DFT results

Formula	Symmetry	Method	E$_{f}$ [eV atom⁻¹]
CaNi$_{2}$GeAs	I4mm, No. 107	r²SCAN	-0.66
β-molybdenum digermanide	-	r²SCAN	-0.10
chromium(III) tantalate	I4$_{1}$md, No. 109	r2SCAN+U	-2.88
Li$_{6}$PdZn$_{2}$	R$\bar{3}$m, No. 166	r²SCAN	-0.21
Cu$_{2}$B$_{2}$Te$_{3}$S	C2, No. 5	HSE	-0.05
Th$_{3}$B$_{2}$N$_{3}$	Cmmm, No. 65	r2SCAN+rVV10	-1.48
Cs$_{2}$LiBr$_{3}$	Cmcm, No. 63	r2SCAN+rVV10	-1.95
Mg3ZnS4	P-43m	r²SCAN	-1.47
CuIn2PS2	I-4m2	r²SCAN	-0.54
CaIr$_{2}$Ge$_{2}$	I4/mmm, No. 139	r²SCAN	-0.74
DyCu4Al8	I4/mmm	r²SCAN	-0.34
Ba2Ag2O5	Pna21	r2SCAN+U+rVV10	-1.51